DFT results

α-quartz SiO2(0001) with 9.7 Q2 silanols (OH groups) per nm², etch step (*O)2Si(OH)2 + COF2(g) → (*O)2SiF(OH) + COF(OH)(g) (COF2 replacing OH), 1.44 nm² surface cell
functional: transition-state theory on rev-vdW-DF2//r2SCAN+rVV10
remark: r2SCAN+rVV10 missed its lab check on barriers
log10 of the gas-surface reaction rate per open site in s⁻¹ at 1 Torr and 25 °C, gas phase as the initial state: -12.8
log10 of the gas-surface reaction rate per open site in s⁻¹ at 1 Torr and 250 °C, gas phase as the initial state: -7.3
log10 of the gas-surface reaction rate per open site in s⁻¹ at 1 Torr and 600 °C, gas phase as the initial state: -4.2
log10(k/s⁻¹) from the adsorbed state at 25 °C: -5.4
log10(k/s⁻¹) from the adsorbed state at 250 °C: 1.3

NH3-induced splitting of the Si–N bond in a water-solvated silicon nitride cluster (Si(NH2)2(OH)-NHSiH3), 3 additional explicit waters, etchant concentration 1 mol/L, associative mechanism, alternative to the lowest-energy path located
functional: ωB97M-V/C-PCM//B3LYP-D4
remark: this method missed its lab check; ωB97M-V's Si-N barriers are far below those from measured etch rates
Gibbs free energy barrier at 25 °C (largest rise from the reactants or any preceding minimum): 104.7 kJ mol⁻¹

w-GaN:Yb with Yb at 8.33% of cation sites, unstressed, disorder represented by a single Ga44Yb4N48 quasirandom cell
functional: HSE06 on r2SCAN+rVV10 geometries
remark: this method missed its lab check; 4f levels left out
calculated Eg (counting any defect levels): 3.25 eV

planar-constrained hexagonal h-AlN doped with Ge on 12.5% of cation sites and charge-balanced by 4.17% cation vacancies, unstressed, disorder represented by a single Al40Ge6N48 quasirandom cell
functional: r2SCAN+rVV10
mean atomic charge of Al from Bader analysis: 2.53 e
mean atomic charge of Ge from Bader analysis: 2.16 e
mean atomic charge of N from Bader analysis: -2.38 e

amorphous Si3N4 with 4.3 NH2 and 4.3 NH per nm², carrying the product of N-H* + MoO2Br2 → N-MoO2Br* + HBr, reaction MoO2Br* + H2 → MoHO2* + HBr, 1.16 nm² cell, gas at 10 Pa
functional: transition-state theory on rev-vdW-DF2//r2SCAN+rVV10
remark: not checked against measurements; its edge-sharing tetrahedra may be unusually reactive; one patch of a glass that a learned potential made; the precursor's own reaction is doubtful; the slab has a lower form
Arrhenius parameter Ea for the rate constant from the adsorbed state at 250 °C: 1.22 eV
lg(k/s⁻¹) for the reaction starting from the adsorbed state, 250 °C: -1.8
log10 of the reactive sticking coefficient at 250 °C: -14.4

thermal ALD of Mo on Mo(110) from MoH2(EtCp)2, then NH3, then H2, doses: 10 Pa for 2 s then 100 Pa for 10 s then 100 Pa for 10 s, with 5 s purges
functional: a mean-field microkinetic model on RPBE//rev-vdW-DF2 (worse than guessing on published processes)
remark: this model missed its lab check; the precursor already loosens a ligand as it lands; the model has no sink for the precursor's carbon, so any that stays limits growth; self-limited growth, with solid Mo2C favoured; the precursor alone deposits more if its residues can form a compound; growth that counts as self-limited may still rise with the dose
net GPC (Mo, 400 °C): 4.3 atoms/nm²

bilayer of a-Al2O3 on top of a-InGaZn4O7, Zn atom (bonded to 4 O at 1.90 to 2.16 Å and 1 Zn at 2.69 Å; 4.4 Å from the defect's centre; 4.4 Å into the amorphous InGaZn4O7 from the interface) at C on O's site with added H (charge +4; spin moment 1 μB; 1.6 Å into the amorphous InGaZn4O7 from the interface) in a stack
functional: r2SCAN ΔSCF on HSE06 geometries
remark: atoms' shifts narrowly missed their lab check; one small model of the interface; the mean of any spin-split line; includes a wider rearrangement of the stack; a lower structure may be missing
ΔEB(Zn 2p) referenced to the average line position inside the a-InGaZn4O7 layer without the defect: 1.01 eV

the (11-23) twin boundary in WC-type TaN
functional: PBEsol + Landauer transport
remark: the same calculation in r2SCAN missed its lab check on pure metals' clean boundaries; sensitive to the cell, as the crystal has few channels
AR: 28.8 fΩ m²
average electron reflection coefficient: 51.4 %
Landauer G/A: 0.01789 ×10¹⁵ S/m²

GaAs (P63mc), inversion domain boundary of Holt's type on (10-10)
functional: r2SCAN meta-GGA
remark: not checked against measurements
fault energy per unit area: 454 mJ/m²

free-standing Hf0.5Zr0.5O2 slab (parent phase: polar orthorhombic Pca21, orientation: (101), cation layers: 8), polar axis along c, alternating Hf and Zr planes, 4 H2O adsorbed on each surface and 1 H⁺ transferred from the positive to the negative surface per 37 Å² cell
functional: r2SCAN+rVV10
remark: the same calculation in HSE06 missed its lab check; some molecules are loosely bound and turn easily; sensitive to the arrangement of H; the k-mesh can miss a band edge
bulk-referenced ionization potential of the positively polarized surface: 6.29 eV
IP (bulk VBM, P⁻ surface): 4.96 eV

amorphous InGaZnO4 generated with a cooling rate of 3 K/ps, O atom (bonded to 1 In, 1 Ga and 1 Zn at 1.83 to 2.10 Å), pristine structure from quench run 4
functional: r2SCAN with semicore states
remark: such values missed their lab check; a learned potential made the glass
nuclear quadrupole coupling constant C_Q of ¹⁷O: 3.48 MHz

S substituting for one Ni atom at a depth of 3.8 Å in Si-terminated NiSi2(111), S displaced from the lattice site after relaxation
functional: rev-vdW-DF2
remark: this method missed its lab check on pure metals
energy of substituting sulfur from gaseous H2S less H2 for nickel, with the removed atom going to ferromagnetic solid nickel: 3.64 eV

N(CH3)3 transfer from adsorbed AlH3(N(CH3)3) to the Cu(111) surface (leaving adsorbed AlH3)
functional: harmonic transition-state theory on r2SCAN+rVV10//rev-vdW-DF2
remark: the same calculation in rev-vdW-DF2 missed its lab check on barriers; it probably has a faster way to split
log₁₀ of the forward rate constant kf (s⁻¹) at 200 °C: 5.6
log₁₀ of the forward rate constant kf (s⁻¹) at 300 °C: 7.0
log₁₀ of the forward rate constant kf (s⁻¹) at 400 °C: 8.0
log10 of the reverse rate constant in s⁻¹ at 300 °C, per site at unit coverages: 8.9
log10 of the fraction of gas-phase collisions with the surface that lead to reaction at 300 °C: 0.0

TiAl (P4/mmm, no. 123), migration of the F interstitial, at the highest-energy saddle point for 3D diffusion, F coordinated by 1 Al and 2 Ti
functional: r2SCAN meta-GGA
remark: run without spin, though r2SCAN would give the crystal moments
energy ħω of the lower of the two F modes transverse to the diffusion path (frozen lattice): 40 meV
vibrational quantum of F for the higher of two modes orthogonal to the reaction coordinate (rigid host): 68 meV

one Ne atom on free-standing monolayer h-BN with a four-atom hole (one N and its three neighbours) whose 6 rim atoms are replaced by O
functional: transition-state theory on rev-vdW-DF2 on r2SCAN+rVV10 geometries
remark: not checked against measurements; rough, by a factor of ten or more; no tunnelling
base-10 logarithm of the membrane-crossing rate per opening in s⁻¹ from the gas phase at 1 bar and 25 °C: 1.0
base-10 logarithm of the membrane-crossing rate per opening in s⁻¹ from the gas phase at 1 bar and 400 °C: 4.1

isolated neutral Ne–Cl atom pair, lowest unrestricted SCF solution located
functional: scalar-relativistic r2SCAN
excess of α over β electrons at an interatomic distance of 1.1 Å: 1
excess of α over β electrons at an interatomic distance of 1.2 Å: 1
excess of α over β electrons at an interatomic distance of 1.3 Å: 1
excess of α over β electrons at an interatomic distance of 1.4 Å: 1
excess of α over β electrons at an interatomic distance of 1.5 Å: 1
excess of α over β electrons at an interatomic distance of 1.6 Å: 1